Simulation summary

low-density a-InGaZnO4 model with ρ = 5.24 g·cm⁻³, 14 O atoms (those within 4 Å of the defect) at an O vacancy holding one H (charge -1; as H on metal; the missing O was bonded to 1 Ga and 2 Zn; nearest metals Zn at 1.6 Å, Ga at 1.7 Å, Zn at 2.1 Å, Zn at 2.8 Å and Zn at 3.7 Å) / r2SCAN meta-GGA (remark: not checked against measurements; a learned potential made the glass; it may ionize in a larger cell; metals trap two of the electrons, and in HSE06 such forms are almost never as stable as charge +1; without the cell's charged background, about 0.2 eV higher per unit of positive charge) / average initial-state O 1s core-level binding energy shift relative to the same atoms in the defect-free structure: -0.21 eV